Relaxed structures from a DFT study of the aqueous cleavage of the Si-F bond of Si(OH)3-F by acid hydrolysis with H3O⁺; 2 further explicit waters

They can include metastable forms and fragments. Learned potentials proposed many of the starting structures.

The reactants' complex (1 F, 10 H, 6 O and 1 Si atoms, charge +1, singlet), relaxed in B3LYP-D4 in a continuum of water:
18
pbc="F F F"
O -1.738 -0.73 0.552
Si -1.36 0.59 1.445
O -0.476 1.6 0.564
O -0.708 0.056 2.831
F -2.712 1.392 1.773
O -0.901 -1.247 -1.894
O 1.505 -0.908 -1.925
O 2.058 0.985 -0.089
H -2.178 -1.495 0.959
H 0.469 1.391 0.337
H -0.477 0.674 3.542
H 0.22 -1.086 -1.903
H -1.318 -0.623 -2.514
H -1.253 -1.039 -0.977
H 1.965 -1.731 -1.688
H 1.764 -0.232 -1.239
H 2.563 1.734 -0.447
H 2.576 0.67 0.671

The products' complex (1 F, 10 H, 6 O and 1 Si atoms, charge +1, singlet), relaxed in B3LYP-D4 in a continuum of water:
18
pbc="F F F"
O 3.153 -0.207 0.03
Si 1.548 -0.055 -0.17
O 1.002 0.102 -1.689
O 0.961 1.314 0.53
F -2.822 0.146 0.35
O 0.887 -1.419 0.47
O -1.499 2.116 0.106
O -1.686 -1.944 0.356
H 3.747 0.523 -0.2
H 1.121 -0.62 -2.324
H 1.257 1.565 1.42
H 1.316 -1.875 1.213
H -2.208 -0.978 0.338
H -2.106 1.217 0.199
H -0.533 1.861 0.256
H -1.573 2.456 -0.805
H -1.874 -2.421 -0.473
H -0.692 -1.782 0.392

An intermediate (1 F, 10 H, 6 O and 1 Si atoms, charge +1, singlet), relaxed in B3LYP-D4 in a continuum of water:
18
pbc="F F F"
O 0.545 0.587 -1.238
Si 1.373 0.785 0.223
O 0.534 1.427 1.494
O 2.806 -0.018 0.405
F 2.068 2.24 -0.268
O -1.72 -0.431 -1.595
O -2.095 -1.038 0.886
O 0.585 -0.869 0.783
H 0.705 1.288 -1.89
H 0.611 2.388 1.584
H 3.59 0.497 0.164
H -0.758 -0.026 -1.489
H -1.664 -1.227 -2.157
H -2.001 -0.723 -0.659
H -2.465 -1.904 1.127
H -2.578 -0.381 1.415
H 0.868 -1.672 0.314
H -0.404 -0.925 0.902
